Calculated properties

Calculations on Ta incorporated on the Al sublattice in α-Al2O3 in R-3c, No. 167 (charge -1, spin 3/2, about C3 symmetry, nucleus: Al with 6 O at 1.87 to 1.99 Å, 2.69 Å from the atom with the most spin) with r2SCAN on HSE06 geometries (remark: the isotropic part lacks core polarization) yield an isotropic ²⁷Al hyperfine coupling a of -2.09 MHz and an axial ²⁷Al hyperfine coupling b (A∥ = a + 2b) of 1.13 MHz. With DFT-HSE06, we obtain for S incorporated on the N sublattice adjacent to Ge incorporated on the Al sublattice in Al1 N1 (charge -1, spin 1/2, about Cs symmetry, nucleus: Al with 4 N at 1.89 to 1.92 Å and 1 Ge at 2.58 Å, 2.58 Å from the atom with the most spin, mean of 2 alike) (remark: the isotropic part lacks core polarization) an isotropic ²⁷Al hyperfine coupling a of 3.04 MHz and an axial ²⁷Al hyperfine coupling b (A∥ = a + 2b) of 5.75 MHz.